Task: estimate the B3LYP-D4/C-PCM with no outer waters result for the aqueous [CoF(OH)(H₂O)₄] complex (spin-3/2 octahedral complex).
Answer: r(O–H) for the most positive H 0.971 Å, zero-point energy (ZPE) 287.5 kJ mol⁻¹ and cobalt coordination number (CN) 6

Q: What does B3LYP-D4/C-PCM with no outer waters give for aqueous [W(OH)4(H2O)2] (distorted octahedral, triplet)?
A: The r(O–H) for the most positive H is 0.973 Å, the zero-point energy (ZPE) is 265.0 kJ mol⁻¹ and the tungsten coordination number (CN) is 6.

Task: estimate the B3LYP-D4/C-PCM with no outer waters result for [Sn(C₃H₄N₂)(H₂O)₃]2+ (solvent: water) (distorted seesaw, singlet, ligand bound by 1 ring N, protonated at ring N; ligand, in any protonation state: imidazole).
Answer: r(O–H) for the most positive H 0.974 Å, zero-point energy (ZPE) 382.9 kJ mol⁻¹ and tin coordination number (CN) 4

Q: What does B3LYP-D4/C-PCM with no outer waters give for the aqueous species [Ir(NH₃)₂(H₂O)₄]^4+ (S = 1/2 state in an octahedral environment)?
A: The r(O–H) for the most positive H is 0.980 Å, the zero-point energy (ZPE) is 488.8 kJ mol⁻¹ and the iridium coordination number (CN) is 6.

Q: What does B3LYP-D4/C-PCM with no outer waters give for aqueous [MgF(H2O)5]⁺ (octahedral, singlet)?
A: The r(O–H) for the most positive H is 0.970 Å, the zero-point energy (ZPE) is 321.0 kJ mol⁻¹ and the magnesium coordination number (CN) is 6.

Task: estimate the B3LYP-D4/C-PCM with no outer waters result for [Co(C₂H₃N₃)(OH)(H₂O)₄]2+ (solvent: water) (octahedral, singlet, ligand bound by 1 ring N, protonated at ring N; ligand, in any protonation state: 1,2,4-triazole).
Answer: r(O–H) for the most positive H 0.975 Å, zero-point energy (ZPE) 473.9 kJ mol⁻¹ and cobalt coordination number (CN) 6

Task: estimate the B3LYP-D4/C-PCM with no outer waters result for [Hg(OH)₃]⁻(aq) (T-shaped, singlet).
Answer: r(O–H) for the most positive H 0.970 Å, zero-point energy (ZPE) 93.1 kJ mol⁻¹ and mercury coordination number (CN) 3

Task: estimate the B3LYP-D4/C-PCM with no outer waters result for [In(CN)(H₂O)₆]2+ (solvent: water) (pentagonal bipyramidal, singlet, ligand bound by 1 C; ligand, in any protonation state: cyanide).
Answer: r(O–H) for the most positive H 0.974 Å, zero-point energy (ZPE) 409.6 kJ mol⁻¹ and indium coordination number (CN) 7

Task: estimate the B3LYP-D4/C-PCM with no outer waters result for [Zr(NH₂O)(OH)(H₂O)₅]2+ (solvent: water) (distorted dodecahedral, singlet, ligand bound by 1 O on N and 1 amine N; ligand, in any protonation state: hydroxylamine).
Answer: r(O–H) for the most positive H 0.972 Å, zero-point energy (ZPE) 440.1 kJ mol⁻¹ and zirconium coordination number (CN) 8

Q: What does B3LYP-D4/C-PCM with no outer waters give for aqueous [Cu(C5H5N)(H2O)4]²⁺ (square pyramidal, doublet, ligand bound by 1 ring N; ligand, in any protonation state: pyridine)?
A: The r(O–H) for the most positive H is 0.973 Å, the zero-point energy (ZPE) is 498.4 kJ mol⁻¹ and the copper coordination number (CN) is 5.

Task: estimate the B3LYP-D4/C-PCM with no outer waters result for [Ce(H₃SiO₄)(H₂O)₇]3+ (solvent: water) (square antiprismatic, singlet, ligand bound by 1 O, protonated at O ×3; ligand, in any protonation state: silicate).
Answer: r(O–H) for the most positive H 0.972 Å, zero-point energy (ZPE) 570.4 kJ mol⁻¹ and cerium coordination number (CN) 8

Task: estimate the B3LYP-D4/C-PCM with no outer waters result for the aqueous [ReO₃F(H₂O)₂] complex (S = 0 state in a distorted octahedral environment).
Answer: r(O–H) for the most positive H 0.973 Å, zero-point energy (ZPE) 161.9 kJ mol⁻¹ and rhenium coordination number (CN) 6

Task: estimate the B3LYP-D4/C-PCM with no outer waters result for aqueous-phase H₂CO₃ (singlet, protonated at O ×2; ligand, in any protonation state: carbonate).
Answer: r(O–H) for the most positive H 0.975 Å and zero-point energy (ZPE) 100.4 kJ mol⁻¹

Task: estimate the B3LYP-D4/C-PCM with no outer waters result for the aqueous [Ag(NH₃)(OH)] complex (linear coordination, spin singlet).
Answer: r(O–H) for the most positive H 0.969 Å, zero-point energy (ZPE) 130.2 kJ mol⁻¹ and silver coordination number (CN) 2

Task: estimate the B3LYP-D4/C-PCM with no outer waters result for the monocation [Cr(OH)₂(H₂O)₄]⁺ in water solution (spin-3/2 octahedral complex).
Answer: r(O–H) for the most positive H 0.973 Å, zero-point energy (ZPE) 328.7 kJ mol⁻¹ and chromium coordination number (CN) 6

Q: What does B3LYP-D4/C-PCM with no outer waters give for aqueous [Ru(C2H6O7P2)(H2O)4]⁺ (octahedral, doublet, ligand bound by 2 phosphoryl O, protonated at alcohol O and phosphoryl O ×2; ligand, in any protonation state: 1-hydroxyethane-1,1-diphosphonate)?
A: The r(O–H) for the most positive H is 0.973 Å, the zero-point energy (ZPE) is 554.5 kJ mol⁻¹ and the ruthenium coordination number (CN) is 6.

Task: estimate the B3LYP-D4/C-PCM with no outer waters result for [Cr(C₅H₇O₂)(H₂O)₄]2+ (solvent: water) (octahedral, quartet, ligand bound by 2 carbonyl O; ligand, in any protonation state: acetylacetonate).
Answer: r(O–H) for the most positive H 0.974 Å, zero-point energy (ZPE) 561.5 kJ mol⁻¹ and chromium coordination number (CN) 6

Q: What does B3LYP-D4/C-PCM with no outer waters give for aqueous [Cu(CH2N5)2(H2O)3] (square pyramidal, doublet, ligand bound by 2 ring N; ligand, in any protonation state: 5-aminotetrazolate)?
A: The r(O–H) for the most positive H is 0.971 Å, the zero-point energy (ZPE) is 479.5 kJ mol⁻¹ and the copper coordination number (CN) is 5.

Q: What does B3LYP-D4/C-PCM with no outer waters give for [Ru(NO₂)(H₂O)₅]2+ (solvent: water) (octahedral, doublet, ligand bound by 1 N; ligand, in any protonation state: nitrite)?
A: The r(O–H) for the most positive H is 0.975 Å, the zero-point energy (ZPE) is 369.4 kJ mol⁻¹ and the ruthenium coordination number (CN) is 6.

Q: What does B3LYP-D4/C-PCM with no outer waters give for [Ta(O₂)(OH)₄(H₂O)]⁻(aq) (distorted pentagonal bipyramidal, singlet, ligand bound by 2 O; ligand, in any protonation state: peroxide)?
A: The r(O–H) for the most positive H is 0.972 Å, the zero-point energy (ZPE) is 213.4 kJ mol⁻¹ and the tantalum coordination number (CN) is 7.

Task: estimate the B3LYP-D4/C-PCM with no outer waters result for [Bi(NH₃)₄(H₂O)₄]3+ (solvent: water) (distorted dodecahedral, singlet).
Answer: r(O–H) for the most positive H 0.972 Å, zero-point energy (ZPE) 646.9 kJ mol⁻¹ and bismuth coordination number (CN) 8

Task: estimate the B3LYP-D4/C-PCM with no outer waters result for the aqueous [Ge(C₆H₆O₇)(OH)₂(H₂O)] complex (trigonal bipyramidal, singlet, ligand bound by 1 alcohol O and 1 carboxyl O, protonated at carboxyl O ×2; ligand, in any protonation state: citrate).
Answer: r(O–H) for the most positive H 0.975 Å, zero-point energy (ZPE) 486.8 kJ mol⁻¹ and germanium coordination number (CN) 5

Task: estimate the B3LYP-D4/C-PCM with no outer waters result for [Bi(C₂H₈N₂)(H₂O)₅]3+ (solvent: water) (distorted pentagonal bipyramidal, singlet, ligand bound by 2 amine N; ligand, in any protonation state: ethylenediamine).
Answer: r(O–H) for the most positive H 0.973 Å, zero-point energy (ZPE) 619.9 kJ mol⁻¹ and bismuth coordination number (CN) 7

Task: estimate the B3LYP-D4/C-PCM with no outer waters result for the aqueous [ZnF₂(H₂O)₄] complex (octahedral, spin multiplicity 1).
Answer: r(O–H) for the most positive H 0.971 Å, zero-point energy (ZPE) 258.5 kJ mol⁻¹ and zinc coordination number (CN) 6